DFT results

## isopropyl alcohol (IPA) on a clean Cu(100) surface, coverage 0.99 per nm², intact
rev-vdW-DF2 results
shortest O(adsorbate)-Cu(surface) bond length: 2.29 Å